[RPBE] CoNiSn3 (P-3m1), (0001) surface: energy of hydrogen adsorption with the revised Perdew–Burke–Ernzerhof (RPBE) functional = 0.14 eV
[RPBE] BaRh2Bi2(100) (P21/m), slab: large: energy of hydrogen adsorption with the revised Perdew–Burke–Ernzerhof (RPBE) functional = -0.21 eV, energy of sulfur adsorption with the revised Perdew–Burke–Ernzerhof (RPBE) functional = -0.97 eV, difference in energy of adsorption (H minus S) at the GGA-RPBE level = 0.76 eV
[RPBE] BiPd2RhTe2(001) (Pnma), slab: large: energy of hydrogen adsorption with the revised Perdew–Burke–Ernzerhof (RPBE) functional = 0.02 eV, energy of sulfur adsorption with the revised Perdew–Burke–Ernzerhof (RPBE) functional = 0.26 eV, difference in energy of adsorption (H minus S) at the GGA-RPBE level = -0.23 eV
[RPBE] ordered Mg2.5Hg0.5PdPt2(001) (P4/mmm): energy of hydrogen adsorption with the revised Perdew–Burke–Ernzerhof (RPBE) functional = -0.12 eV
[RPBE] SnSe2(110) (Fdd2) (remark: relaxed again to a c axis 32% longer than its try's): energy of hydrogen adsorption with the revised Perdew–Burke–Ernzerhof (RPBE) functional = 0.55 eV
[RPBE] TiCuGe(001) (I4/mmm), slab: large: energy of hydrogen adsorption with the revised Perdew–Burke–Ernzerhof (RPBE) functional = 0.12 eV
[RPBE] Pd8Cu7In3(331) (Cmmm): energy of hydrogen adsorption with the revised Perdew–Burke–Ernzerhof (RPBE) functional = -0.32 eV
[RPBE] Mo3N2(0001) (P63/mmc), slab: large: energy of hydrogen adsorption with the revised Perdew–Burke–Ernzerhof (RPBE) functional = -0.70 eV, energy of nitrogen adsorption with the revised Perdew–Burke–Ernzerhof (RPBE) functional = -1.13 eV, difference in energy of adsorption (H minus N) at the GGA-RPBE level = 0.43 eV
[RPBE] V3Ni9Cu2Zn2(001) (P21/m), slab: large: energy of hydrogen adsorption with the revised Perdew–Burke–Ernzerhof (RPBE) functional = -0.11 eV, energy of sulfur adsorption with the revised Perdew–Burke–Ernzerhof (RPBE) functional = -0.69 eV, difference in energy of adsorption (H minus S) at the GGA-RPBE level = 0.58 eV
[RPBE] Mg3Pd20Si6(001) (I4/mmm): energy of hydrogen adsorption with the revised Perdew–Burke–Ernzerhof (RPBE) functional = -0.23 eV
[RPBE] Mn2C(110) (Pnnm), slab: large: energy of hydrogen adsorption with the revised Perdew–Burke–Ernzerhof (RPBE) functional = -0.76 eV
[RPBE] orthorhombic Cu2GeSe3(010): energy of hydrogen adsorption with the revised Perdew–Burke–Ernzerhof (RPBE) functional = 0.44 eV
[RPBE] WPd2Ag(0001) (P63/mmc): energy of hydrogen adsorption with the revised Perdew–Burke–Ernzerhof (RPBE) functional = 0.16 eV
[RPBE] MoRe2As7 (Cmce): energy of hydrogen adsorption with the revised Perdew–Burke–Ernzerhof (RPBE) functional = -0.24 eV
[RPBE] MnP-type PdGe(011), slab: large: energy of hydrogen adsorption with the revised Perdew–Burke–Ernzerhof (RPBE) functional = 0.03 eV, CO adsorption energy (RPBE) = -0.27 eV, RPBE adsorption energy of H relative to that of CO = 0.30 eV
[RPBE] MnPd4(121) (I4/m): energy of hydrogen adsorption with the revised Perdew–Burke–Ernzerhof (RPBE) functional = -0.38 eV
[RPBE] NiIrGe3 (Pnma) (remark: −0.42 eV and +0.04 eV on other faces): energy of hydrogen adsorption with the revised Perdew–Burke–Ernzerhof (RPBE) functional = -0.34 eV
[RPBE] Cu4Pd12Se3S4 (I-43m), (110) surface: energy of hydrogen adsorption with the revised Perdew–Burke–Ernzerhof (RPBE) functional = -0.37 eV
[RPBE] Ti4PdZnGa10(111) (Immm): energy of hydrogen adsorption with the revised Perdew–Burke–Ernzerhof (RPBE) functional = -0.17 eV
[RPBE] VNi20Sn2B6(111) (Fm-3m): energy of hydrogen adsorption with the revised Perdew–Burke–Ernzerhof (RPBE) functional = -0.45 eV, OH adsorption energy (RPBE) = 0.27 eV, RPBE adsorption energy of H relative to that of OH = -0.73 eV
[RPBE] Mg14Pt16Tl3 (P4/mmm), (001) surface: energy of hydrogen adsorption with the revised Perdew–Burke–Ernzerhof (RPBE) functional = 0.07 eV
[RPBE] Sr3Nb4O12(100) (Pnma): energy of hydrogen adsorption with the revised Perdew–Burke–Ernzerhof (RPBE) functional = -0.66 eV
[RPBE] CoIrGe2 (Pmn21), (001) surface (remark: relaxed again to an a axis 7% longer than its try's): energy of hydrogen adsorption with the revised Perdew–Burke–Ernzerhof (RPBE) functional = -0.59 eV, energy of sulfur adsorption with the revised Perdew–Burke–Ernzerhof (RPBE) functional = -1.08 eV, difference in energy of adsorption (H minus S) at the GGA-RPBE level = 0.48 eV
[RPBE] NbPt3(112) (I4/mmm): energy of hydrogen adsorption with the revised Perdew–Burke–Ernzerhof (RPBE) functional = -0.23 eV